γ-Sn3N4 | GGA-PBE (remark: doubtful) | shear modulus (Hill average) 81.18 GPa | Young's modulus (Hill average) 204.0 GPa | elastic constant C11 210.5 GPa | elastic constant C12 104.3 GPa | elastic constant C44 107.9 GPa | Poisson's ratio (Hill average) 0.257; vs measured: shear modulus 64 GPa (γ, spinel, nanoindentation)
hafnium zirconium titanium nitride (HfZrTiN3) (space group I4mm, No. 107) | MACE-MPA-0 (machine-learned potential) | shear modulus (Hill average) 130.1 GPa | Young's modulus (Hill average) 336.0 GPa | elastic constant C11 443.2 GPa | elastic constant C12 207.3 GPa | elastic constant C13 158.6 GPa | elastic constant C33 483.1 GPa
magnesium hafnium tin oxide (Mg2HfSnO6) (space group R3, No. 146) | GGA-PBE | shear modulus (Hill average) 88.48 GPa | Young's modulus (Hill average) 223.5 GPa | elastic constant C11 284.0 GPa | elastic constant C12 110.8 GPa | elastic constant C13 93.17 GPa
cadmium tin nitride (CdSnN2) (space group P-4m2, No. 115) | PET-OMat-S (machine-learned potential) | shear modulus (Hill average) 51.03 GPa | Young's modulus (Hill average) 133.6 GPa | elastic constant C11 206.0 GPa | elastic constant C12 47.57 GPa | elastic constant C13 94.23 GPa | elastic constant C33 167.9 GPa
Ta3SiC4 (space group P-43m, No. 215) | PET-OMat-S (machine-learned potential) | shear modulus (Hill average) 55.35 GPa | Young's modulus (Hill average) 151.9 GPa | elastic constant C11 251.1 GPa | elastic constant C12 172.4 GPa | elastic constant C44 69.58 GPa
ordered SnSe0.75S0.25 (space group Pm-3m, No. 221) | optB88-vdW | shear modulus (Hill average) 29.42 GPa | Young's modulus (Hill average) 74.26 GPa | elastic constant C11 127.6 GPa | elastic constant C12 14.16 GPa | elastic constant C44 18.35 GPa | Poisson's ratio (Hill average) 0.262
TlGaSSe (space group P-6m2) | PET-OMat-S+D3(BJ) (machine-learned potential) | shear modulus (Hill average) 14.26 GPa | Young's modulus (Hill average) 36.71 GPa | elastic constant C11 70.13 GPa | elastic constant C12 21.68 GPa | elastic constant C13 13.50 GPa | elastic constant C33 36.61 GPa
Pb3SeTe2 (space group P-3m1, No. 164) | DFT-LDA | shear modulus (Hill average) 30.18 GPa | Young's modulus (Hill average) 76.03 GPa | elastic constant C11 91.96 GPa | elastic constant C12 25.38 GPa | elastic constant C13 41.61 GPa
TiRuPtSi2 (space group I-4m2) | PET-OMat-S (machine-learned potential) | shear modulus (Hill average) 63.85 GPa | Young's modulus (Hill average) 171.5 GPa | elastic constant C11 263.9 GPa | elastic constant C12 153.7 GPa | elastic constant C13 120.9 GPa | elastic constant C33 318.4 GPa
WZ AlAs | GGA-PBE | shear modulus (Hill average) 39.37 GPa | Young's modulus (Hill average) 98.68 GPa | elastic constant C11 124.5 GPa | elastic constant C12 44.08 GPa | elastic constant C13 30.34 GPa; vs measured: AlAs (F-43m): shear modulus 44 GPa, Young's modulus 116 GPa
La2GeSiO7 (space group Cm, No. 8) | GGA-PBE | shear modulus (Hill average) 33.79 GPa | Young's modulus (Hill average) 91.57 GPa
CsCl-type LiAg | PET-MAD-S 1.6 (machine-learned potential) | shear modulus (Hill average) 13.45 GPa | Young's modulus (Hill average) 36.46 GPa | elastic constant C11 46.75 GPa | elastic constant C12 39.82 GPa | elastic constant C44 30.19 GPa | Poisson's ratio (Hill average) 0.356
PtCoNi2Ge2Si2 (space group Pm) | PET-OMat-S (machine-learned potential) | shear modulus (Hill average) 64.23 GPa | Young's modulus (Hill average) 169.4 GPa | Poisson's ratio (Hill average) 0.319 | longitudinal speed of sound in a polycrystal 5.260 km/s | transverse speed of sound in a polycrystal 2.712 km/s | elastic Debye temperature 378.6 K
ordered CoRuGe0.5Si1.5 (space group Pm, No. 6) | SevenNet-l3i5 (machine-learned potential) | shear modulus (Hill average) 68.43 GPa | Young's modulus (Hill average) 182.7 GPa
ordered Mg0.5Zn0.5Se (space group P3m1, No. 156) | PET-OMat-S (machine-learned potential) | shear modulus (Hill average) 19.59 GPa | Young's modulus (Hill average) 51.84 GPa | energy relative to the R-3m structure -170.5 meV/atom
cubic CsGeI3 (space group Pm-3m) | GGA-PBE | shear modulus (Hill average) 10.81 GPa | Young's modulus (Hill average) 26.96 GPa | elastic constant C11 38.67 GPa | elastic constant C12 7.37 GPa | elastic constant C44 8.40 GPa
TlGaSeTe (space group P-6m2) | PBE+D3(BJ) | shear modulus (Hill average) 13.49 GPa | Young's modulus (Hill average) 34.53 GPa | elastic constant C11 58.20 GPa | elastic constant C12 18.37 GPa | elastic constant C13 11.70 GPa | elastic constant C33 40.82 GPa
HgClI (space group P-4m2, No. 115) | PBE+D3(BJ) | shear modulus (Hill average) 2.52 GPa | Young's modulus (Hill average) 7.18 GPa | elastic constant C11 33.49 GPa | elastic constant C12 9.99 GPa | elastic constant C13 14.35 GPa
ZnSiN2 (space group R3m, No. 160) | DFT-LDA | shear modulus (Hill average) 96.57 GPa | Young's modulus (Hill average) 249.5 GPa | elastic constant C11 356.1 GPa | elastic constant C12 129.8 GPa | elastic constant C13 106.3 GPa
ordered GaP0.5As0.5 (space group P3m1, No. 156) | r²SCAN | shear modulus (Hill average) 52.47 GPa | Young's modulus (Hill average) 129.1 GPa | elastic constant C11 158.2 GPa | elastic constant C12 45.06 GPa | elastic constant C13 35.40 GPa
CdZnSiTe4 (space group Ama2, No. 40) | PET-OMat-S (machine-learned potential) | shear modulus (Hill average) 14.45 GPa | Young's modulus (Hill average) 36.46 GPa | highest zone-centre vibration of the computed cell 361.4 cm⁻¹ | energy relative to the I-4 order 7.950 meV/atom
manganese molybdenum hydride (MnMoH) (space group P3m1, No. 156) | PET-OMat-S (machine-learned potential) | shear modulus (Hill average) 65.77 GPa | Young's modulus (Hill average) 177.6 GPa | Poisson's ratio (Hill average) 0.350 | longitudinal speed of sound in a polycrystal 5.703 km/s | transverse speed of sound in a polycrystal 2.742 km/s | elastic Debye temperature 431.7 K
In2TeS (space group R-3m) | MACE-MPA-0 (machine-learned potential) | shear modulus (Hill average) 15.59 GPa | Young's modulus (Hill average) 40.40 GPa | elastic constant C11 56.80 GPa | elastic constant C12 24.98 GPa | elastic constant C13 23.59 GPa | elastic constant C33 42.59 GPa
Nb-Al compound NbAl5 (space group P6_322, No. 182) | PET-MAD-S 1.6 (machine-learned potential) | shear modulus (Hill average) 49.99 GPa | Young's modulus (Hill average) 129.9 GPa | elastic constant C11 152.5 GPa | elastic constant C12 88.02 GPa | elastic constant C13 67.54 GPa | elastic constant C33 225.9 GPa